Simulation summary

Calculations on an In atom (neighbours O at 2.09, 2.14, 2.17, 2.19, 2.22 and 2.50 Å; nearest metal Zn at 2.96 Å; 4.31 Å from the defect) at an O vacancy holding one H (charge 0; as H on metal; the missing O was bonded to 3 In and 1 Ga; nearest metals Ga at 1.9 Å, In at 2.3 Å, In at 2.5 Å, In at 2.8 Å and In at 2.9 Å) in InGaZnO4 in a low-density amorphous state at 5.53 g/cm³ with r2SCAN (remark: a learned potential made the glass; this form is never the stable one in HSE06) yield an integrated s spin density within the atom's PAW sphere of 0.001 electrons, a np↑ − np↓ within the atomic PAW sphere of 0.001 electrons and a d spin density integrated over the atom's PAW sphere of 0.001 electrons.